With r²SCAN, we obtain for Li2MgPt2O6 (space group C2/m) an effective electron mass at 6° to the a direction of 1.8 m0, an effective mass of electrons along the crystallographic b axis of 2.0 m0 and an electron effective mass in a direction tilted 6 degrees from the perpendicular to the ab plane of 4.6 m0.